Computed values

crystal  system  method  remark  ⟨d_bond⟩ in cation layer 1 from the higher-E_vac face [Å]  ⟨d_bond⟩ in cation layer 2 from the higher-E_vac face [Å]  ⟨d_bond⟩ in cation layer 3 from the higher-E_vac face [Å]  ⟨d_bond⟩ in cation layer 4 from the higher-E_vac face [Å]  ⟨d_bond⟩ in cation layer 5 from the higher-E_vac face [Å]
free-standing (-111) slab of monoclinic (P21/c) Hf0.5Zr0.5O2 with 5 cation layers  alternating planes of hafnium and zirconium, uptake of 4 H2O per 44 Å² cell on each face  r2SCAN+rVV10  not checked against measurements; some molecules are loosely bound and turn easily; sensitive to the arrangement of H  2.143  2.134  2.134  2.134  2.143